According to binary-encounter-Bethe (BEB) theory on Hartree-Fock orbitals with an ωB97M-V threshold, gaseous SiH2FI (name: fluoroiodosilane) (remark: not checked against measurements) has a total electron-impact ionization cross section at 100 eV of 8.70 Å², a total electron-impact ionization cross section at 200 eV of 6.69 Å², a total electron-impact ionization cross section at 500 eV of 3.86 Å² and a total electron-impact ionization cross section at 1000 eV of 2.32 Å².